First-principles data

MnVAs2Br2 (Pm, #6); LDA (remark: doubtful); formation energy per atom: -0.39 eV per atom
W2MoO9 (P4/mmm, #123); PBEsol (remark: doubtful: it includes the strain energy of another functional's geometry); formation energy per atom: -2.07 eV per atom
MgHf2Nb (Pmm2, #25); r2SCAN; formation energy per atom: 0.18 eV per atom
Rb2Cu3S4 (Fmmm, #69); WC; formation energy per atom: -0.54 eV per atom
LiScMn2O4 (Pmmm); PBEsol (remark: doubtful: it includes the strain energy of another functional's geometry); formation energy per atom: -2.07 eV per atom
HfZrTiN3 (P3m1, #156); r²SCAN+rVV10 (remark: doubtful: it includes the strain energy of another functional's geometry); formation energy per atom: -2.04 eV per atom
In5GaAs6 (P-4m2, #115); LDA (remark: doubtful: it includes the strain energy of another functional's geometry); formation energy per atom: -0.21 eV per atom
Nd6Ni13Al4 (Im-3m, #229); PBE; formation energy per atom: -0.44 eV per atom